Simulation summary

| formula | case | method | remark | result |
|---|---|---|---|---|
| aqueous conversion of [In(C4H5O6)(H2O)5]²⁺ (octahedral, singlet, ligand bound by 1 carboxyl O, protonated at alcohol O ×2 and carboxyl O) to [In(C4H5O6)(H2O)6]²⁺ (capped trigonal prismatic, singlet, ligand bound by 1 carboxyl O, protonated at alcohol O ×2 and carboxyl O) | balanced by liquid water; ligand, in any protonation state: L-tartrate | r²SCAN-D4/SMD//B3LYP-D4 with no outer waters | not checked against measurements | standard Gibbs energy change at 25 °C 7.2 kJ/mol |
| adsorbed N2H4 on a molybdenum (110) surface already covered with 1.7 ethylbenzene molecules per square nanometer | 1.75 nm² cell, PhEt: ethylbenzene | RPBE//rev-vdW-DF2 | the same calculation in rev-vdW-DF2 missed its lab check on clean surfaces; the search may have missed a lower arrangement of the layer | adsorption energy (negative if bound) -0.26 eV |